DFT results

CFe₂Ni (space group No. 9)
functional: DFT-PBE
remark: doubtful: it includes the strain energy of another functional's geometry
alloy formation enthalpy from the R3̄c parent compounds Ni₃C and Fe₃C: 42.69 meV per atom